Computed values

SrTiO3 (P4mm) | hybrid DFT (HSE06) | high-frequency relative permittivity 5.00 | real part of the refractive index 2.24 | Δn 0.024 | R (below Eg) 0.146 | electronic dipole polarizability 8.15 Å³ per formula unit [observed: SrTiO3 (Pm-3m): electronic permittivity = 6.2 (square of refractive index), refractive index = 2.3853 (at 640 nm); SrTiO3 (phase not stated): size of the birefringence = 0.001 (single crystal, 99% 18O-substituted, ferroelectric, approximate low-temperature maximum, zero field, rotating analyzer)]
CaB4S7 (Pmn2_1), T/K = 300 | DFT (r2SCAN) | median heat-carrier speed in the least thermally conductive direction 1.7 km s⁻¹ | median τ of heat-carrying phonons along the direction of lowest κ 3.0 ps
Sc5Bi4Se (I4/mmm) | DFT (r2SCAN) | Tc (μ* = 0.10) 0.27 K | Tc (μ* = 0.16) 0.00 K
Ba5Ir2O10 (C2221) | PBEsol+U | highest polar longitudinal optical phonon frequency 701 cm-1
CaAu2F8 (I422) | DFT (r2SCAN) | frequency of the most intense IR-active phonon 570 cm-1 | integrated IR intensity (strongest peak) 698 km/mol | total integrated IR intensity 2136 km/mol | highest polar longitudinal optical phonon frequency 631 cm-1
TiGeSi (Cmcm) | DFT (r2SCAN) | ρ (I ∥ a) at 300 K 17 micro-ohm cm | ρ (I ∥ b) at 300 K 49 micro-ohm cm | c-axis resistivity at 300 K 15 micro-ohm cm
Y2Cu(SO4)2(TeO3)2 (P-1), at 600 K | DFT (r2SCAN) | 100 × F_cubic/F_harmonic at classical thermal displacements 19 | percentage contribution of four-phonon processes to the scattering of heat-carrying phonons 26 | wave-like tunneling share of κL in percent 36
ScCuGe (P-62m), p-type conduction | HSE06+SOC | absolute Seebeck coefficient S(T = 600 K) at doping level N = 1e+18 cm⁻³ -20 μV/K | absolute Seebeck coefficient S(T = 600 K) at doping level N = 1e+19 cm⁻³ -20 μV/K | absolute Seebeck coefficient S(T = 600 K) at doping level N = 1e+20 cm⁻³ -20 μV/K | absolute Seebeck coefficient S(T = 600 K) at doping level N = 1e+21 cm⁻³ 18 μV/K
MoGe2 (Pnma), inner-shell 3d electrons of Ge atoms, reference: germanium, in space group 227 | DFT (r2SCAN) | BE relative to EF 28.93 eV | core-level binding energy shift -0.43 eV | initial-state contribution to the binding energy shift -0.28 eV | relaxation contribution to the binding energy shift -0.15 eV
NaScP2O7 (P2_1/c) | DFT (r2SCAN) | high-frequency relative permittivity 2.68 | ionic contribution to the dielectric constant 5.41 | real part of the refractive index 1.64 | Δn 0.015 | R (below Eg) 0.058 | electronic dipole polarizability 12.1 Å³ per formula unit
Rb4Fe2S5 (P-1) | r²SCAN+rVV10 and HSE06 | highest polar longitudinal optical phonon frequency 397 cm-1
Lu11Y5O24 (C2) | hybrid DFT (HSE06) | high-frequency relative permittivity 3.60 | real part of the refractive index 1.90 | Δn 0.001 | R (below Eg) 0.096 | electronic dipole polarizability 62.9 Å³ per formula unit
InSe3 (P1), T/K = 300 | r²SCAN+rVV10 | phonon frequency below which 50% of the heat is carried for a grain size of 100 nm 32 cm-1 | phonon frequency below which 90% of the heat is carried for a grain size of 100 nm 73 cm-1
BaAgGaF6 (P312) | DFT (r2SCAN) | maximum clamped-ion Pockels coefficient 0.09 pm/V
VWSe2S2 (P-6m2) | r²SCAN+rVV10 (remark: may be too low, without LO-TO splitting) | highest lattice vibrational frequency 427 cm-1
V2C (P-3m1) | DFT (r2SCAN) | vibrational Helmholtz free energy at 50 K 75 meV atom⁻¹ | vibrational Helmholtz free energy at 100 K 75 meV atom⁻¹ | vibrational Helmholtz free energy at 200 K 69 meV atom⁻¹ | vibrational Helmholtz free energy at 298 K 56 meV atom⁻¹ | vibrational Helmholtz free energy at 600 K -16 meV atom⁻¹ | vibrational Helmholtz free energy at 1000 K -167 meV atom⁻¹